DFT results

According to PET-OMat-S (machine-learned potential), hexagonal NbTi₅ [P6/mmm, no. 191] has a second-order elastic constant C44 of 20.76 GPa, a frequency of the highest optical mode at Γ in the computed cell of 281.5 cm-1, an isotropic Poisson ratio (VRH) of 0.362, a longitudinal sound speed in the polycrystalline material of 5.601 km s⁻¹, a shear sound speed (polycrystalline) of 2.607 km s⁻¹ and a θD from elastic constants of 337.1 K.

According to PET-OMat-S (machine-learned potential), rhombohedral Al₂In₃N₃P₂ [R3m, no. 160] has a second-order elastic constant C44 of 29.27 GPa, an isotropic Poisson ratio (VRH) of 0.330, a HV (empirical estimate) of 5.470 GPa, a longitudinal sound speed in the polycrystalline material of 5.467 km s⁻¹, a shear sound speed (polycrystalline) of 2.756 km s⁻¹ and a θD from elastic constants of 354.4 K.

According to SevenNet-0 (machine-learned potential), Hf4VRu [P4/mmm] (remark: not the ground state) has a second-order elastic constant C44 of 19.73 GPa, an isotropic Poisson ratio (VRH) of 0.418, a longitudinal sound speed in the polycrystalline material of 3.266 km s⁻¹, a shear sound speed (polycrystalline) of 1.228 km s⁻¹ and a θD from elastic constants of 155.5 K.

According to PET-OMAD-S (machine-learned potential), rhombohedral SnGaPdLa [R3m, no. 160] has a second-order elastic constant C44 of 43.26 GPa, an isotropic Poisson ratio (VRH) of 0.337, a longitudinal sound speed in the polycrystalline material of 3.769 km s⁻¹, a shear sound speed (polycrystalline) of 1.870 km s⁻¹ and a θD from elastic constants of 220.9 K.

At the MACE-MPA-0 (machine-learned potential) level, LuOH [R-3m] shows a second-order elastic constant C44 of 70.64 GPa, an isotropic Poisson ratio (VRH) of 0.258, a longitudinal sound speed in the polycrystalline material of 4.645 km s⁻¹, a shear sound speed (polycrystalline) of 2.652 km s⁻¹ and a θD from elastic constants of 389.4 K.

According to SevenNet-l3i5 (machine-learned potential), trigonal Ta₃VCN₃ [P3m1, no. 156] has a second-order elastic constant C44 of 113.7 GPa, an isotropic Poisson ratio (VRH) of 0.307, a longitudinal sound speed in the polycrystalline material of 6.383 km s⁻¹, a shear sound speed (polycrystalline) of 3.366 km s⁻¹ and a θD from elastic constants of 510.9 K.

At the DFT-PBEsol level, Rb2CdZnP2 [P-6m2] shows a second-order elastic constant C44 of 15.22 GPa, an isotropic Poisson ratio (VRH) of 0.235, a longitudinal sound speed in the polycrystalline material of 4.005 km s⁻¹, a shear sound speed (polycrystalline) of 2.357 km s⁻¹ and a θD from elastic constants of 257.4 K.

At the PET-OMat-S (machine-learned potential) level, hexagonal Y₄C₂SbAs [P6̄m2, no. 187] shows a second-order elastic constant C44 of 47.60 GPa, an isotropic Poisson ratio (VRH) of 0.294, a longitudinal sound speed in the polycrystalline material of 4.977 km s⁻¹, a shear sound speed (polycrystalline) of 2.690 km s⁻¹ and a θD from elastic constants of 322.6 K.